Simulation summary

CaIr₂O₆ (space group P3̄1m) by DFT-PBEsol (remark: doubtful) => lowest zone-center optical phonon frequency (negative if imaginary) 157.1 cm⁻¹
Pt₂Te₃ (space group R3̄c), substitutional Pb impurity at the Pt site, 1 in 12 by DFT (r2SCAN) => lattice parameter a 6.983 Å, unit cell dimension c 18.45 Å, average nearest-neighbor distance at the 6-coordinate dopant site 3.096 Å, volumetric strain based on volume per atom 3.542 %
Sc₄Si₃GeO₁₄ (space group R3̄m) by DFT-PBEsol => ΔHf -3.11 eV per atom
Hf₂ZrPd₉ (space group P4/mmm), neutral Zr antisite on the Pd site (site 3 of 4), 24-atom cell, from the pure elements by DFT-PBEsol => formation energy E_f 2.03 eV
NbRu₂Al (space group Fm3̄m), substitutional Pb impurity at the Nb site, 1 in 8 by r²SCAN+SOC => near-Fermi-level density of states (DOS, window half-width ≈ 0.4 eV) 0.259 states/eV per atom
Sn₃SiO₈ (space group Immm) by hybrid DFT (HSE06) => calculated VBM–CBM gap 3.34 eV
ZrAgIn₂ (space group P4/mmm) by DFT (r2SCAN) => lattice parameter a 4.434 Å, unit cell dimension c 4.225 Å, mass density 8.571 g cm⁻³, mean nearest-neighbour distance 3.062 Å, mean nearest-neighbour (NN) distance of indium for a coordination number of 12 3.087 Å
InGa₅N₅Sb (space group P3m1), substitutional P impurity at the N site (site 3 of 5), 1 in 15 by r²SCAN+SOC => substitution energy E_sub 1.17 eV